Computed values

the gas-phase reaction SiH3Me → SiH2Me + H
functional: a collision-limit estimate on r²SCAN-D4//PBE0-D3(BJ)
remark: not checked against measurements
log10(k∞,max/s⁻¹) at 200 °C: -23.5
log10(k∞,max/s⁻¹) at 300 °C: -16.3
log10(k∞,max/s⁻¹) at 400 °C: -11.3

substitutional Re on the Zr site in freestanding 1T-ZrS₂ monolayer
functional: r²SCAN+rVV10
preferred charge state when the Fermi level lies at the middle of the band gap: 0.00 e

Ru(0001), with a quarter layer of O in hcp hollows (2×2), Si atom (bonded to N and 3 C; one of 2 alike) of intact adsorbed SiMe3(NHSiMe3), coverage 0.99 per nm²
functional: r²SCAN+rVV10
Si-N bond distance: 1.73 Å
shortest Si–C bond length: 1.86 Å
maximum Si–C bond length: 1.89 Å
height h above the top non-H atom of the adsorbate-free slab: 2.9 Å

HfO₂/SiO₂/(110) Si heterostructure, O atom (bonded to 3 Si at 1.77 to 1.96 Å; 2.0 Å from the defect's centre; 1.0 Å into the amorphous SiO2 from the Si/SiO2 interface at the channel's upper face) at a Si dangling bond (backed by three Si, a centre of the Pb family) (charge +1; 0.5 Å into the Si from the Si/SiO2 interface at the channel's upper face) in a stack
functional: HSE06 ΔSCF
remark: atoms' shifts narrowly missed their lab check; one small model of the interface
defect-induced shift in the O 1s binding energy of the same atom: 1.65 eV

α-cristobalite SiO2(101) with 2.4 OSiMe3 and 2.4 OH per nm², O atom (in C4H8O; bonded to C, and to Si of the surface) of reacted butanal (turned into C5H11O (with CH3 from the slab, on Si)), coverage 0.61 per nm²
functional: PBEsol ΔSCF on r²SCAN+rVV10 geometries
remark: its lab check passed, but had no case like this; one of several forms of this termination; other products may be lower
O 1s binding energy (referenced to the vacuum level of the adsorbate-free surface, calibrated to one measured line): 536.56 eV
binding energy offset of the oxygen 1s photoemission peak from the substrate's own peak: -0.66 eV

bare TiN(100), reaction [CHO2]* + MoO2Cl2 → Cl* + [CHO2]MoO2Cl* at a full inhibitor layer of HCOOH (bound by HCOOH → CHO2* + ½ H2; 5.6 per nm²), 1.78 nm² cell, gas at 10 Pa
functional: transition-state theory on r²SCAN+rVV10
remark: not checked against measurements; from a constrained structure, not a true saddle; the constraint may raise the top; with estimated vibrations
Arrhenius activation energy of the surface reaction starting from the adsorbed state at 400 °C: 0.79 eV
log₁₀ of the Arrhenius prefactor for the surface reaction starting from the adsorbed state, in s⁻¹, at 400 °C: 10.5
log10 of the surface reaction rate constant relative to the adsorbed state, k in s⁻¹, T = 400 °C: 4.7
log10 of the gross forward rate per site in s⁻¹ at 400 °C, not corrected for the reverse reaction: -4.2

H at an interstitial site in amorphous In-Zn oxide (In:Zn = 5:1 at. ratio), 174-atom sample no. 4
functional: HSE06 hybrid DFT
remark: a learned potential made the glass; not checked against measurements; the RPA puts such levels lower in energy; the trap may ionise in a larger cell
thermodynamic (+1/-1) level measured downwards from the conduction band minimum, with the site optimized separately for each charge state: -0.77 eV

the gas-phase reaction BH3(NH3) → BH3 + NH3
functional: PBE0-D3(BJ)
initial-state B-N bond length for the ligand that is lost: 1.637 Å
total Wiberg-Mayer bond index to the leaving ligand: 0.74
inverse compliance constant of the breaking bond: 195 N/m
QTAIM charge of the leaving ligand in the reactant: 0.08 e
electronic dissociation energy to frozen fragments: 205 kJ mol⁻¹

non-crystalline In-Zn oxide of metal composition In:Zn = 1:1, O atom (neighbours Zn at 2.02 Å (which has 3 O), Zn at 2.03 Å (5 O), In at 2.06 Å (5 O), In at 2.15 Å (5 O); 2.67 Å from the defect) at an O vacancy (charge 0; the missing O was bonded to 3 In and 1 Zn; nearest metals Zn at 1.8 Å, In at 2.0 Å, In at 2.5 Å, In at 2.7 Å and Zn at 2.8 Å), 1 eV broadening, energy scale calibrated to ZnO's measured peak
functional: r²SCAN with half a core hole
remark: not checked against measurements; a learned potential made the glass
peak absorption cross section at the oxygen K edge (1st peak out of 5): 0.78 Mb
absolute height of the 2nd of 5 peaks in the oxygen K-edge absorption spectrum: 0.88 Mb
σ_peak (O K-edge XAS, peak 3 of 5): 1.08 Mb
O K-edge absorption cross section at the 4th of 5 peaks: 0.51 Mb
O K-edge absorption cross section at the 5th of 5 peaks: 0.42 Mb

extra Rh atom in organosilicate glass (SiCOH) with one methyl group to each Si, Fermi level at mid-gap
functional: PBEsol on r²SCAN geometries
remark: not checked against measurements; the glass is a bond-switching model
most stable charge state: 0.00 e

mixed H/F-terminated Si(111), made from the one-H-per-top-Si-atom surface by replacing 2.6 H per nm² with F, reaction H(surface) + HF(g) → F(surface) + H2(g), 1.15 nm² cell
functional: rev-vdW-DF2//r²SCAN+rVV10
remark: r2SCAN+rVV10 missed its lab check on metals
mean energy of reaction for building up this coverage from zero: -0.98 eV
average reaction energy from 0.9 per nm² to this coverage: -0.97 eV

W(110) with a terrace Br coverage of 0.9 nm⁻², etch step *WBr + *Br → WBr2(g) (the W is an adatom, and takes Br from the terrace), 1.13 nm² cell
functional: r²SCAN+rVV10
W-Br separation at the saddle point (bond formed in the reaction): 2.97 Å
W-Br distance at the transition state, a bond that the reaction breaks, shorter of two: 2.77 Å
r‡(W-Br), longer of two cleaved bonds: 4.26 Å
lower bound on ν‡, the imaginary frequency at the saddle point: 48 1/cm